Simulation summary

compound	symmetry	method	shear modulus [GPa]	Young's modulus [GPa]
Ga3Nb5	I4/mcm	r2SCAN	85	220
O4SeTe	Ima2	r2SCAN	22	56